Simulation summary

formula  case  method  remark  log₁₀ of the reaction probability per gas-surface collision at 300 °C, without blocking by the layer
reaction Ir(MeCp)(chd)* → Ir(chd)* + (MeCp)* on Ir(211) precovered with 5.5 H per nm²  1.82 nm² cell, chd: 1,3-cyclohexadiene  harmonic transition-state theory on optB88-vdW//rev-vdW-DF2  the same calculation in rev-vdW-DF2 missed its lab check on clean surfaces' barriers; may be too fast, as any rise to the separated fragments isn't counted  0.0
bond-breaking step BH3* → BH2* + hydrogen adatom on molybdenum (321) with a preadsorbed (CH3)3CN density of 3.0 nm⁻²  cell cross-section 1.67 nm^2  harmonic transition-state theory on optB88-vdW//rev-vdW-DF2  the same calculation in rev-vdW-DF2 missed its lab check on clean surfaces' barriers; the layer has a lower arrangement that the search missed; counts from the reactant's rearranged layer; the search may have missed a lower arrangement of the layer; any barrier to entering the layer is left out  0.0
reaction Ru(CH2CHCHCH2)(PhEt)* → Ru(CH2CHCHCH)(PhEt)* + H* on Ru(0001) precovered with 0.6 PhEt per nm²  1.59 nm² cell, PhEt: ethylbenzene  harmonic transition-state theory on RPBE//rev-vdW-DF2  may be too fast, as any rise to the separated fragments isn't counted  -6.1
splitting of surface-bound CH3CH2OH into surface-bound CH3CHOH and one hydrogen adatom on rhodium (111) precovered with methylcyclopentadienyl at an areal density of 1.9 nm⁻²  cell cross-section 1.57 nm^2  harmonic transition-state theory on r²SCAN+rVV10//rev-vdW-DF2  the same calculation in rev-vdW-DF2 missed its lab check on clean surfaces' barriers; any barrier to entering the layer is left out; the slab's lower magnetic state isn't used  -1.4